Calculated properties

crystal, space group, system, experimental value, functional, remark, result
InAlS2, C2/m, -, -, LDA, -, density of states N(E) averaged over approximately EF ± 0.4 eV 0.073 states/eV per atom
tetragonal Ca3La4, I4/mmm, "(1 0 1) slab, 3.7 Å film", -, HSE06, "doubtful: the cells may differ in a second way, such as a distortion that only some of them made, so their differences needn't come from the stated change", WF 2.9 eV
orthorhombic LaMg2Pt, Cmcm, "(0 1 0) slab, 15.5 Å film", -, rev-vdW-DF2, -, WF 2.7 eV
orthorhombic CoTeO3 (cobalt tellurite), Pnma, -, -, MACE-MPA-0 (machine-learned potential), not the ground state, average volume per atom 13 Å³ per atom
tetragonal Ag2NiZn5, I4/mmm, -, -, r²SCAN, -, density of states N(E) averaged over approximately EF ± 0.4 eV 0.263 states/eV per atom
rutile magnesium fluoride, P42/mnm, "(1 1 0) slab, 9.8 Å film", "bulk MgF2 (P42/mnm): optical gap = 11.8 eV (single crystal, approximate one-photon absorption edge)", AM05, -, calculated lowest direct band-gap energy E_dir 5.740 eV
cubic Ge4NiPt3Rh4, P-43m, -, -, r²SCAN, -, crystallographic density Dx 12.00 g/cm3; mean nearest-neighbor separation 2.456 Å; a 5.710 Å; average distance from Pt to its 4 nearest neighbors 2.490 Å; average distance from Ni to its 4 nearest neighbors 2.422 Å
tetragonal AlMnSi, P4/nmm, "(1 0 0) slab, 9.5 Å film", -, HSE06, -, density of states N(E) averaged over approximately EF ± 0.2 eV 0.261 states/eV per atom; spin polarisation near the Fermi level -1.08 %; maximum atom-resolved spin moment 3.534 Bohr magnetons
Sr2Ni2As2N, C2/m, "(010) surface, 5.9 Å film", -, HSE06, -, density of states N(E) averaged over approximately EF ± 0.2 eV 0.407 states/eV per atom
monoclinic STe3Ti2, Pm, "Sb_Te defect (site 2 of 3), 1 in 12", -, rVV10, -, ΔE_sub 1.0 eV
hexagonal nickel nitride, -, "(11-20) slab, 6.8 Å film", -, r2SCAN+rVV10, -, density of states N(E) averaged over approximately EF ± 0.2 eV 0.680 states/eV per atom
tetragonal Ag2F8U, I4/mmm, -, -, r²SCAN, -, formation energy -2.6 eV per atom
rhombohedral Se6Sn2V, R-3, "2D form, 1 layer", -, LDA, not the ground state; doubtful: it includes the strain energy of another functional's geometry, formation energy -0.3 eV per atom
orthorhombic PbO2 (lead dioxide), Pnma, "Te_Pb defect, 1 in 8", -, r²SCAN, -, density of states N(E) averaged over approximately EF ± 0.4 eV 0.119 states/eV per atom
tetragonal Ge3La2SnZn4, P-4m2, "neutral V_Ge defect (5-fold site), 30-atom cell", -, AM05, -, density of states N(E) averaged over approximately EF ± 0.4 eV 0.312 states/eV per atom
orthorhombic Ge4MoSi4W3, Immm, -, -, PET-OMat-S (machine-learned potential), -, VRH shear modulus G 138.0 GPa; modulus of elasticity (Hill average) 331.7 GPa; Γ-point frequency of the computational cell's topmost phonon branch 372.1 cm^-1; enthalpy of mixing ΔH_mix from the Cmmm end members MoSiGe and WSiGe 0.310 meV/atom; isotropic Poisson ratio (VRH) 0.202; isotropic aggregate VP 6.073 km/s
orthorhombic Be3S2Se2Zn, Cmm2, "Br_S defect, 1 in 8", -, r²SCAN, -, a 7.358 Å; b lattice parameter 7.349 Å; c 5.135 Å; atomic volume change ΔΩ/Ω0 1.728 %
Sr3ZnPtO6, R-3c, "Ga substituting for Zn, 1 in 4", -, HSE06, "doubtful: the run may have ended in a false, metastable or unconverged electronic or spin state", calculated largest eigenvalue gap in the neighborhood of the Fermi level 2.943 eV; calculated HOMO-LUMO gap 0.412 eV
GeScTb, -, "(001) slab, about 8 Å thick", -, PBEsol, -, a 4.186 Å; mean nearest-neighbor separation 2.932 Å; height difference Δz between the highest and lowest atoms 5.296 Å
monoclinic GeNiSiZr2, C2/m, -, -, r2SCAN+rVV10, -, average volume per atom 16 Å³ per atom
MnPt2Al4, R-3m, -, -, PBEsol, -, total magnetic moment per atom 0.3 μ_B/atom
tetragonal FePdSb2Ti2, I-42d, -, -, HSE06, -, formation energy -0.5 eV per atom
orthorhombic Cd4OS3, Pmn21, -, -, BEEF-vdW, -, average volume per atom 24 Å³ per atom
orthorhombic NbPt2Si2Ta, Pmn21, -, -, M06-SX, -, density of states N(E) averaged over approximately EF ± 0.4 eV 0.341 states/eV per atom